PET-OMat-S (machine-learned potential) gives CdHgZn₂S₄ (P3m1) an elastic constant C44 of 20.09 GPa, a Poisson's ratio (Hill average) of 0.329, a longitudinal speed of sound in a polycrystal of 4.154 km/s, a transverse speed of sound in a polycrystal of 2.099 km/s and an elastic Debye temperature of 245.4 K.
DFT (PBE) gives the (001) surface of FeB-type titanium monosilicide (film thickness 9.9 Å) a work function of 4.08 eV.
DFT (PBEsol) gives CrSi (chromium monosilicide) (P2₁3) a density of states within about 0.2 eV of the Fermi level of 1.040 states/eV per atom.
rSCAN gives the (100) surface of ordered Ge₀.₅Si₀.₅O₂ (Cmmm) (film thickness 6.1 Å) an electron affinity of 4.98 eV.
DFT (PBEsol) predicts that the (001) surface of ε-FeSi (P213) (6.6 Å film) (remark: doubtful) has a surface energy of 2.74 J/m².
r²SCAN+D3(BJ) predicts that a sheet of LiOH (lithium hydroxide) (P4/nmm) (1-layer-thick film) has a computed band gap of 4.73 eV.
DFT (PBEsol) predicts that Bi substituting for Pb in MgAu2PbSn2 (R3m) (1 in 4) has a lattice constant a of 4.605 Å, a lattice constant c of 23.77 Å, a mean distance from the doped site to its 10 nearest neighbours of 3.229 Å and a change in volume per atom of -0.109 %.
DFT (PBEsol) gives a neutral arsenic-on-gallium antisite defect (site 3 of 5) in Ga₅PAs₂Sb₂ (Cm) (30 atoms per supercell) (remark: doubtful) a net spin moment of the cell of 0.445 μB and a largest spin moment on one atom of 0.075 μB.